{"formula": "zinc-blende cadmium(II) telluride", "case": "Mg_{i}", "xc": "DD-RSH-CAM", "closest magnesium–tellurium distance, charge state +2 [Å]": 2.77}